r²SCAN, for the best-conducting or the mean polarisation gives NaLiPd [Pnma, #62] an energy of the lowest plasmon for the best-conducting or the mean polarisation of 7.35 eV.
r²SCAN+rVV10, for the best-conducting or the mean polarisation predicts that CaTeBrF [P21/m, #11] has an energy of the lowest plasmon for the best-conducting or the mean polarisation of 1.44 eV.
r²SCAN, for the best-conducting or the mean polarisation predicts that Na5Li2Hg [P4/nmm, #129] has an energy of the lowest plasmon for the best-conducting or the mean polarisation of 6.81 eV.
PBEsol, for the best-conducting or the mean polarisation gives RhO2 [P42/mnm, #136] (wavelength: 633, thickness: 200) (remark: above a zero of ε1 at 1.18 eV that is too damped to count) an energy of the lowest plasmon for the best-conducting or the mean polarisation of 9.27 eV.